Simulation summary

Calculations on Te8V9 (P3m1) with r²SCAN yield a B_0 of 65 GPa.

Calculations on Na2Nb2O12Si3 (C2/c) with r²SCAN yield a B_0 of 116 GPa.

With r²SCAN, we obtain for SbSe6Ta3 (P6_322) a B_0 of 65 GPa.

Calculations on Ni3CuSi8 (Pm-3m) with r²SCAN yield a B_0 of 151 GPa.

With r²SCAN, we obtain for Lu4HfGe3O14 (R-3m) a B_0 of 217 GPa.

With r²SCAN, we obtain for Al7BeO48Ta16 (Cmmm) a B_0 of 252 GPa.

With r²SCAN, we obtain for AsI4RbSr3 (P2_1/m) a B_0 of 12 GPa.

With r2SCAN+rVV10, we obtain for ordered Hg0.5Zn0.5GaAsSe (Pm) a B_0 of 66 GPa.

With r²SCAN, we obtain for FeNi3 (P6_3/mmc) a B_0 of 212 GPa.

With r2SCAN+U, we obtain for H2NiO3 (P2_12_12_1) a B_0 of 54 GPa.

With r²SCAN, we obtain for CaNi4Zn8 (I4/mmm) a B_0 of 114 GPa.

Calculations on CuLaO4Sr (I4mm) with r²SCAN yield a B_0 of 147 GPa.